DFT results

tetragonal As2Ga2InSb in #119, (100)-oriented surface, t_film = 10.5 Å
functional: LDA
remark: doubtful: it includes the strain energy of another functional's geometry
specific surface energy: 0.70 J/m²

rhombohedral La2Sc in #155, (10-10)-oriented surface, t_film = 7.1 Å
functional: r²SCAN
specific surface energy: 0.86 J/m²

Cd2Zn3S3Se2 in Imm2, (100) surface, 7.9 Å film
functional: HSEsol+SOC
remark: doubtful: it includes the strain energy of another functional's geometry
specific surface energy: 0.44 J/m²

tetragonal Ag2BaSb2 in #129, (110)-oriented surface, t_film = 4.8 Å
functional: PBEsol
specific surface energy: 0.62 J/m²

tetragonal B2Mn2Y in #139, (100)-oriented surface, t_film = 6.9 Å
functional: LDA
remark: doubtful: it includes the strain energy of another functional's geometry
specific surface energy: 3.06 J/m²

rhombohedral N4NbZr3 in #166, (11-20)-oriented surface, t_film = 4.8 Å
functional: optB88-vdW
remark: doubtful: it includes the strain energy of another functional's geometry
specific surface energy: 2.84 J/m²

monoclinic NbNiO4 in #12, (001)-oriented surface, t_film = 12.2 Å
functional: r²SCAN+rVV10
specific surface energy: 0.72 J/m²

monoclinic CdLiRbS2 in #12, (010)-oriented surface, t_film = 4.2 Å
functional: HSE06
specific surface energy: 0.35 J/m²

orthorhombic Ga2LaPt in #63, (001)-oriented surface, t_film = 8.6 Å
functional: r²SCAN
specific surface energy: 1.28 J/m²

tetragonal BaBiFMg in #129, (100)-oriented surface, t_film = 11.6 Å
functional: HSE06
specific surface energy: 0.58 J/m²

orthorhombic LiORb in #62, (110)-oriented surface, t_film = 9.2 Å
functional: LDA
remark: doubtful: it includes the strain energy of another functional's geometry
specific surface energy: 0.75 J/m²

rhombohedral Al7Ta6 in #166, (10-11)-oriented surface, t_film = 4.4 Å
functional: EAM (force field)
specific surface energy: 1.45 J/m²

monoclinic FeGaPt3 in #15, (010)-oriented surface, t_film = 21.7 Å
functional: SevenNet-0 (machine-learned potential)
specific surface energy: 1.39 J/m²

tetragonal K2LaN4Re in #82, (100)-oriented surface, t_film = 15.2 Å
functional: PET-OMat-S (machine-learned potential)
specific surface energy: 0.35 J/m²

tetragonal InRh4Sn6 in #121, (001)-oriented surface, t_film = 14.5 Å
functional: WC
remark: doubtful: it includes the strain energy of another functional's geometry
specific surface energy: 1.11 J/m²

orthorhombic Ge2NiY in #63, (100)-oriented surface, t_film = 4.0 Å
functional: HSE06
remark: doubtful: it includes the strain energy of another functional's geometry
specific surface energy: 1.31 J/m²

monoclinic NiPtZn3 in #15, (110)-oriented surface, t_film = 8.2 Å
functional: WC
remark: doubtful: it includes the strain energy of another functional's geometry
specific surface energy: 1.54 J/m²

hexagonal Ca2Pd6Sb3 in #189, (10-10)-oriented surface, t_film = 13.2 Å
functional: r²SCAN
specific surface energy: 0.68 J/m²

hexagonal Ba3Bi2Na3P in #189, (10-10)-oriented surface, t_film = 21.7 Å
functional: MACE-MPA-0 (machine-learned potential)
specific surface energy: 0.52 J/m²

hexagonal Mo2Ru3W in #187, (11-20)-oriented surface, t_film = 5.5 Å
functional: PBEsol
specific surface energy: 3.09 J/m²

fluorite-type PtSn2 in Fm-3m, (110) surface, 6.8 Å film
functional: MACE-MPA-0 (machine-learned potential)
specific surface energy: 0.60 J/m²

cubic Br3CsIn in #225, (110)-oriented surface, t_film = 8.0 Å
functional: r²SCAN
specific surface energy: 0.10 J/m²

CdHg3ZnSe5 in Imm2, (100) surface, 8.5 Å film
functional: r²SCAN+D4
remark: doubtful: it includes the strain energy of another functional's geometry
specific surface energy: 0.33 J/m²

tetragonal AsCaHMn in #129, (100)-oriented surface, t_film = 5.7 Å
functional: PBEsol
specific surface energy: 1.29 J/m²